Calculated properties

Formula & Space group & Functional & Bulk modulus [GPa] \\
\hline
Ti2Hf & #191 & DFT (r2SCAN) & 105 \\
LaAg4Cd7 & I41/a & DFT (r2SCAN) & 73 \\
CoMg15O16 & #166 & r2SCAN+U & 168 \\
BaSr2SbN & P63/mmc & DFT (r2SCAN) & 42 \\
MoSc2C3 & #164 & DFT (r2SCAN) & 217 \\
CuMgP & #216 & DFT (r2SCAN) & 87 \\
Al4Ga2Sb3As3 & #5 & r2SCAN+rVV10 & 66 \\
ZnSc3C & #221 & DFT (r2SCAN) & 100 \\